Calculations on monoclinic PdTlKClBr3 in No. 6 with SCAN+rVV10 (remark: doubtful) yield a hole effective mass (harmonic mean over directions) of 1.961 m₀.
Calculations on monoclinic CaSr2B2O6 in No. 12 with TASK (remark: doubtful) yield a hole effective mass (harmonic mean over directions) of 1.797 m₀.
With r2SCAN+rVV10, we obtain for rhombohedral Zn3CdMgSe5 in No. 160 a hole effective mass (harmonic mean over directions) of 0.422 m₀.
Calculations on rhombohedral Cd2Mg2KAs3 in No. 166 with r2SCAN yield a hole effective mass (harmonic mean over directions) of 0.119 m₀.
With LDA, we obtain for tetragonal Al6GaAs7 in No. 119 a hole effective mass (harmonic mean over directions) of 0.221 m₀.
With r2SCAN+SOC, we obtain for cubic Rb2SCl6 in No. 225 a hole effective mass (harmonic mean over directions) of 2.188 m₀.
With r2SCAN+rVV10, we obtain for rhombohedral PtSnHfSe6 in No. 146 a hole effective mass (harmonic mean over directions) of 0.564 m₀.
Calculations on trigonal Cu3LiSSe in No. 156 with MS0 yield a hole effective mass (harmonic mean over directions) of 0.604 m₀.
Calculations on La2Al2Se3S in Pm with r2SCAN yield a hole effective mass (harmonic mean over directions) of 0.523 m₀ and a highest Γ-point phonon frequency of the simulation cell of 358.6 cm⁻¹.
Calculations on monoclinic AlInSc2N4 in No. 12 with r2SCAN yield a hole effective mass (harmonic mean over directions) of 0.656 m₀.
Calculations on K5ClI4 in Immm with MGGAC yield a hole effective mass (harmonic mean over directions) of 1.472 m₀.
With HLE17, we obtain for MgSb2 in Pna21 (remark: doubtful) a hole effective mass (harmonic mean over directions) of 0.862 m₀.
Calculations on trigonal ScYRb2S4 in No. 164 with SCAN+rVV10 yield a hole effective mass (harmonic mean over directions) of 0.675 m₀.
Calculations on Al2Cl2IBr3 in P1 with HSE06+D3(BJ) yield a hole effective mass (harmonic mean over directions) of 1.115 m₀, a Voigt–Reuss–Hill shear modulus of 11.54 GPa, an E_VRH of 29.25 GPa, a highest Γ-point phonon frequency of the simulation cell of 405.5 cm⁻¹, an enthalpy of mixing ΔH_mix from the P1 end members AlClBr2 and AlClI2 of 5.752 meV atom⁻¹ and a Poisson's ratio (Hill) of 0.267.
Calculations on tetragonal WAu2S4 in No. 121 with SG4 yield a hole effective mass (harmonic mean over directions) of 0.587 m₀.
Calculations on Mg2ScNbO6 in C2/m with r2SCAN yield a hole effective mass (harmonic mean over directions) of 1.174 m₀.